Calculated properties

According to WC, Hf3Sc3Ru4Ga2 (I4/mmm) (remark: doubtful: it includes the strain energy of another functional's geometry) has a formation enthalpy of -0.7 eV/atom.
According to HSE06 hybrid DFT, RbLiHgSe$_2$ (I$\bar{4}$m2) has a formation enthalpy of -1.0 eV/atom.
At the MACE-MPA-0 (machine-learned potential) level, MgSc$_2$O$_4$ (Cmcm) shows a formation enthalpy of -3.3 eV/atom.
At the r²SCAN+D3(BJ) level, Lu$_2$PbBr$_2$ (R$\bar{3}$m) shows a formation enthalpy of -1.4 eV/atom.
At the DFT-LDA level, Cu$_2$Zn$_4$AlSi (P$\bar{6}$m2) (remark: doubtful: it includes the strain energy of another functional's geometry) shows a formation enthalpy of 0.0 eV/atom.
At the rev-vdW-DF2 level, HfSn$_2$Se$_6$ (C2/m) shows a formation enthalpy of -0.6 eV/atom.
According to BLYP, BaAl$_2$AgGe (I4mm) (remark: doubtful: it includes the strain energy of another functional's geometry) has a formation enthalpy of -0.4 eV/atom.
At the HSE06 hybrid DFT level, Ag$_2$In (R3m) shows a formation enthalpy of 0.0 eV/atom.
At the PET-OMat-S (machine-learned potential) level, TaRh$_3$ (P6$_3$/mmc) shows a formation enthalpy of -0.6 eV/atom.
At the HSE06 hybrid DFT level, GeSnS$_4$ (I$\bar{4}$) shows a formation enthalpy of -0.4 eV/atom.
At the MS-PBEl level, PdIrGe (P4/nmm) shows a formation enthalpy of -0.3 eV/atom.
According to DFT-LDA, Ba$_2$CdO$_3$ (P$\bar{3}$m1) (remark: doubtful: it includes the strain energy of another functional's geometry) has a formation enthalpy of -2.2 eV/atom.
At the HSE06 hybrid DFT level, CsRbSr2As2 (P4mm) shows a formation enthalpy of -0.9 eV/atom.
According to PET-OMAD-S (machine-learned potential), Na$_2$ZnSiSe$_4$ (I$\bar{4}$) has a formation enthalpy of -0.8 eV/atom.
According to PET-OMat-S (machine-learned potential), Mg$_3$Pd$_2$CuGa$_3$ (P$\bar{6}$2m) has a formation enthalpy of -0.5 eV/atom.
According to SCAN, SrHfIrAl (F$\bar{4}$3m) has a formation enthalpy of -0.2 eV/atom.
At the MACE-MPA-0 (machine-learned potential) level, LaTaNi$_2$Ge$_2$ (P$\bar{3}$m1) shows a formation enthalpy of -0.6 eV/atom.
At the HSE06 hybrid DFT level, LiNbO3-type ZnSnO3 (R3c) shows a formation enthalpy of -1.6 eV/atom.
At the r2SCAN meta-GGA level, Hg$_3$ZnSTe$_3$ (R3m) shows a formation enthalpy of -0.3 eV/atom.
According to MACE-MPA-0+D3(BJ) (machine-learned potential), Ag$_2$HgSnS$_2$TeSe (Cm) has a formation enthalpy of -0.2 eV/atom.
According to r2SCAN meta-GGA, BaSrPdMg (R3m) has a formation enthalpy of -0.3 eV/atom.
According to DFT (PBEsol), ScInN2 (P-4m2) has a formation enthalpy of -0.9 eV/atom.
According to r2SCAN meta-GGA, CsGaTe$_2$ (P4$_2$/m) has a formation enthalpy of -0.8 eV/atom.
At the r²SCAN+D3(BJ) level, Zn$_2$TiSnO$_6$ (R3) shows a formation enthalpy of -2.2 eV/atom.
According to MACE-MPA-0 (machine-learned potential), Pd$_5$Cu (P4/mmm) has a formation enthalpy of 0.0 eV/atom.
At the PET-OMAD-S (machine-learned potential) level, Pb8Si7C (R3m) shows a formation enthalpy of 0.6 eV/atom.
At the r²SCAN+rVV10 level, RbCs$_4$F$_5$ (C2/m) shows a formation enthalpy of -2.9 eV/atom.
According to DFT-LDA, Mg2CdZnTe4 (Pmm2) has a formation enthalpy of -0.6 eV/atom.
According to PET-OMat-S (machine-learned potential), Ti$_2$In (Cmcm) has a formation enthalpy of -0.1 eV/atom.
According to r2SCAN meta-GGA, Sr$_4$SeTe$_3$ (Cmmm) has a formation enthalpy of -2.1 eV/atom.
According to GAM, Rb$_2$AuCl (R$\bar{3}$m) has a formation enthalpy of -1.1 eV/atom.
At the rSCAN level, Zr2CB (Pmma) shows a formation enthalpy of -0.7 eV/atom.